Task: estimate the r2SCAN+rVV10 result for Sn-doped t-Hf₀.₅Zr₀.₅O₂ (P42/nmc) with 6.25% cation substitution and 3.12% of O sites vacant, the vacancies left uncompensated (stress-free, one quasi-random Hf15Zr15Sn2O62 cell).
Answer: mean Bader charge on Sn atoms 1.44 e, mean Bader charge on Hf atoms 2.73 e, mean Bader charge on Zr atoms 2.69 e and mean Bader charge on O atoms -1.36 e

Q: What does r2SCAN+rVV10 give for non-polar orthorhombic (Pbcn) HfO2 with Sn on 25% of the cation sites (stress-free, one quasi-random Hf24Sn8O64 cell)?
A: The mean Bader charge on Sn atoms is 2.62 e, the mean Bader charge on Hf atoms is 2.74 e and the mean Bader charge on O atoms is -1.35 e.

Q: What does r2SCAN+rVV10 give for Sn-doped t-HfO₂ (P42/nmc) with 3.12% cation substitution and 3.12% of O sites vacant, the vacancies left uncompensated (stress-free, one quasi-random Hf31SnO62 cell)?
A: The mean Bader charge on Sn atoms is 0.43 e, the mean Bader charge on Hf atoms is 2.73 e and the mean Bader charge on O atoms is -1.37 e.

Q: What does r2SCAN+rVV10 give for monoclinic P21/c HfO₂ with 6.25% Sn substitution on the cation sublattice and 3.12% uncompensated vacancies on the O sublattice (stress-free, one quasi-random Hf30Sn2O62 cell)?
A: The mean Bader charge on Sn atoms is 1.45 e, the mean Bader charge on Hf atoms is 2.71 e and the mean Bader charge on O atoms is -1.36 e.

Q: What does r2SCAN+rVV10 give for Sn-substituted Pbca ZrO₂ (antipolar orthorhombic), Sn/(all cations) = 25% (stress-free, one quasi-random Zr24Sn8O64 cell)?
A: The mean Bader charge on Sn atoms is 2.60 e, the mean Bader charge on Zr atoms is 2.69 e and the mean Bader charge on O atoms is -1.33 e.

Task: estimate the r2SCAN+rVV10 result for monoclinic P21/c HfO₂ with 3.12% Sn substitution on the cation sublattice and 1.56% uncompensated vacancies on the O sublattice (stress-free, one quasi-random Hf31SnO63 cell).
Answer: mean Bader charge on Sn atoms 1.48 e, mean Bader charge on Hf atoms 2.72 e and mean Bader charge on O atoms -1.36 e

Task: estimate the r2SCAN+rVV10 result for monoclinic Hf₀.₅Zr₀.₅O₂, space group P21/c, with Sn substituted on 12.5% of the cation sublattice (stress-free, one quasi-random Hf14Zr14Sn4O64 cell).
Answer: mean Bader charge on Sn atoms 2.61 e, mean Bader charge on Hf atoms 2.72 e, mean Bader charge on Zr atoms 2.69 e and mean Bader charge on O atoms -1.35 e